Calculated properties

When intermetallic CoAgCu2 (No. 25) is calculated with GGA-PBEsol, the volume per atom is 12.5 A^3/atom.
We ran WC on Li2CaAg2Sb2 (lithium calcium silver antimonide) (No. 166) and found that its computed bandgap energy is 0.00 eV.
We ran r²SCAN+rVV10 on Pb3O4 (lead oxide) (No. 55) (-0.5% uniaxial strain along [100]) and found that its harmonic mean of the directional hole effective masses is 0.436 m_0, its energy relative to the unstrained structure is 0.095 meV atom⁻¹ and its uniaxial stress (+ tensile, − compressive) is -0.388 GPa.
We ran GGA-PBEsol on In2NiIr2Zr3Mg (No. 38) and found that its density of states N(E) averaged over approximately EF ± 0.2 eV is 0.597 states/eV per atom, its shear modulus (VRH average) is 52.97 GPa, its polycrystalline Young's modulus (Hill) is 141.6 GPa, its Poisson's ratio νH in the Hill approximation is 0.337, its polycrystalline P-wave velocity is 4.638 km s⁻¹ and its polycrystalline transverse sound velocity is 2.301 km s⁻¹.
We ran HSE06+D3(BJ) on Hf2Pt2S3Se5 (P3m1) and found that its computed direct band gap is 1.637 eV.
We ran r²SCAN on WPSe5 (No. 15) and found that its density is 5.705 g/cm3, its mean NN distance is 2.310 Å, its lattice parameter a is 7.859 Å, its b-axis lattice constant is 11.00 Å, its c-axis lattice parameter is 9.049 Å and its conventional-cell β is 114.8 °.
When V2MoGe2 (vanadium molybdenum germanide) (No. 127) (+2% biaxial strain in the (110) plane) is calculated with rVV10, the density of states N(E) averaged over approximately EF ± 0.2 eV is 0.933 states/eV per atom.
When intermetallic NbCrPt14 (No. 2) is calculated with r²SCAN+rVV10 (remark: doubtful: it includes the strain energy of another functional's geometry), the E_form is -0.28 eV per atom.